β-Si3N4(0001) with 6.0 OH and 6.0 NH per nm², (benzene)(1,3-cyclohexadiene)ruthenium adsorbed, 1.50 nm² cell by optB88-vdW//r2SCAN+rVV10 (remark: not checked against measurements; the slab has a lower form) => adsorption energy for molecular (undissociated) adsorption, negative if favourable -0.86 eV
clean c-TaN(100), distorted, HfCl4 adsorbed on a full inhibitor layer of butylphosphonic acid (bound by BuPO3H2 → PC4H10O3* + ½ H2; 5.2 per nm²), supercell area of 1.54 nm² by transition-state theory on optB88-vdW//r2SCAN+rVV10 (remark: not checked against measurements; includes a change in the slab's buckling; the ideal slab's distortion is peculiar to this cell; with estimated vibrations) => Arrhenius E_des for intact molecular desorption at 250 °C 0.50 eV, 150 °C rate constant for desorption as the intact molecule, as log10(k/s⁻¹) 10.5, 250 °C rate constant for desorption as the intact molecule, as log10(k/s⁻¹) 11.6, 350 °C rate constant for desorption as the intact molecule, as log10(k/s⁻¹) 12.4
clean (110) facet of W, reaction C4H9S* + NH3 → BuSH + NH2* at a full inhibitor layer of butanethiol (bound by BuSH → C4H9S* + ½ H2; 6.1 per nm²), supercell area of 1.48 nm² by rev-vdW-DF2//r2SCAN+rVV10 (remark: r2SCAN+rVV10 missed its lab check on layers' densities and losses) => apparent activation energy relative to the separated reactants 1.24 eV, ΔE, separated reactants → adsorbed products 0.56 eV, reaction energy from the separated reactants to the separated products 1.57 eV, energy of desorption of the volatile product 1.02 eV
clean (10-10) facet of Ru, reaction MoOCl4 → MoOCl3* + Cl*, supercell area of 0.92 nm² by rev-vdW-DF2//r2SCAN+rVV10 (remark: not checked against measurements; its electronic state is in doubt; other bonds change too; r2SCAN+rVV10's magnetism here may be an artefact) => adsorbed-product state energy with respect to the isolated reactants (with annealing of the surface) -6.70 eV